Simulation summary

A Zn atom (bonded to 5 O; to 4 O without the defect; 2.65 Å from the defect) at interstitial H (charge -1; as a hydroxyl; nearest metals Zn at 2.7 Å, In at 2.7 Å, Ga at 3.0 Å, Ga at 3.1 Å and In at 3.2 Å) in amorphous InGaZnO4 of low density (5.24 g/cm³) was studied in r2SCAN (remark: not checked against measurements; a learned potential made the glass; metals trap two of the electrons, and in HSE06 such forms are almost never as stable as charge +1; includes a lasting rearrangement of the glass; without the cell's charged background, about 0.2 eV higher per unit of positive charge; with the core hole its sign may differ), where its initial-state Zn 1s binding-energy shift (relative to its element's mean in the defect-free film) equals -0.24 eV and its initial-state Zn 1s binding-energy shift (relative to the same atom without the defect) equals -0.14 eV.